{"compound": "rhombohedral LAO", "system": "palladium atom occupying a lanthanum lattice site (PdLa)", "method": "r2SCAN", "remark": "the spin is unsure", "Pd site-projected magnetic moment inside the PAW augmentation sphere, defect charge -1 [Bohr magnetons]": 1.28, "Pd site-projected magnetic moment inside the PAW augmentation sphere, defect charge -2 [Bohr magnetons]": 0.83}